{"formula": "Ir2Si", "sg": "Pnma", "case": "Au_Si, 1 in 8", "xc": "r2SCAN", "D(E) averaged from about 0.4 eV below to about 0.4 eV above E_F [states/eV per atom]": 0.514}
{"formula": "Ta2Si", "sg": "I4/mcm", "case": "Pt_Ta, 1 in 16", "xc": "r2SCAN+D3(BJ)+SOC", "D(E) averaged from about 0.4 eV below to about 0.4 eV above E_F [states/eV per atom]": 0.494}
{"formula": "Hf3NbN4", "sg": "R-3m", "case": "Ta_Nb, 1 in 4", "xc": "PBEsol", "D(E) averaged from about 0.4 eV below to about 0.4 eV above E_F [states/eV per atom]": 0.327}
{"formula": "Au3Bi5Sb", "sg": "P31m", "case": "neutral Va_Bi (3-fold site), 27-atom cell", "xc": "HISS", "D(E) averaged from about 0.4 eV below to about 0.4 eV above E_F [states/eV per atom]": 0.380}
{"formula": "Pt6Cu5", "sg": "P1", "case": "Co_Cu (site 4 of 5), 1 in 15", "xc": "HSE06", "D(E) averaged from about 0.4 eV below to about 0.4 eV above E_F [states/eV per atom]": 0.429, "spin polarization P close to the Fermi level [%]": -2.78, "total magnetic moment per cell [Bohr magnetons]": 3.489, "highest spin magnetic moment among all atomic sites [Bohr magnetons]": 2.539}
{"formula": "Ge7C", "sg": "P-43m", "case": "neutral Ge vacancy (next to 4 Ge), 32-atom cell", "xc": "rSCAN", "D(E) averaged from about 0.4 eV below to about 0.4 eV above E_F [states/eV per atom]": 0.234}
{"formula": "In4N3P", "sg": "P3m1", "case": "neutral Va_P, 32-atom cell", "xc": "v2-sregTM", "D(E) averaged from about 0.4 eV below to about 0.4 eV above E_F [states/eV per atom]": 0.110}
{"formula": "ordered Ba0.5Ca0.5Au5", "sg": "Pmmm", "case": "neutral Au_i, 24-atom cell", "xc": "rMS-RPBEl", "D(E) averaged from about 0.4 eV below to about 0.4 eV above E_F [states/eV per atom]": 0.336}
{"formula": "Mg5Al9", "sg": "R-3m", "case": "neutral Al-on-Mg antisite (16-fold site), 56-atom cell", "xc": "PBEsol", "D(E) averaged from about 0.4 eV below to about 0.4 eV above E_F [states/eV per atom]": 0.413}
{"formula": "La2GaTe", "sg": "Cmcm", "xc": "PBEsol", "D(E) averaged from about 0.4 eV below to about 0.4 eV above E_F [states/eV per atom]": 0.827}
{"formula": "Au6Ag15Zn10Ni2", "sg": "C2/m", "case": "middle pair", "xc": "PBEsol", "D(E) averaged from about 0.4 eV below to about 0.4 eV above E_F [states/eV per atom]": 0.343}
{"formula": "Hf2Ti2Al3", "sg": "Cmmm", "xc": "r2SCAN+D3(BJ)-ATM", "D(E) averaged from about 0.4 eV below to about 0.4 eV above E_F [states/eV per atom]": 0.538}
{"formula": "Cr3Ir", "sg": "Pm-3n", "case": "Mg substituting for Ir, 12.5% Mg", "xc": "PBEsol", "D(E) averaged from about 0.4 eV below to about 0.4 eV above E_F [states/eV per atom]": 1.265}
{"formula": "YCu2Ga2", "sg": "I4/mmm", "case": "neutral Va_Y, 25-atom cell", "xc": "TM", "D(E) averaged from about 0.4 eV below to about 0.4 eV above E_F [states/eV per atom]": 0.492}
{"formula": "Y6Te3Se2", "sg": "C2/m", "case": "neutral Va_Y (next to 3 Se and 3 Te), 33-atom cell", "xc": "PBEsol", "D(E) averaged from about 0.4 eV below to about 0.4 eV above E_F [states/eV per atom]": 0.637}
{"formula": "MgAg2In", "sg": "Fm-3m", "xc": "OFR2", "D(E) averaged from about 0.4 eV below to about 0.4 eV above E_F [states/eV per atom]": 0.241}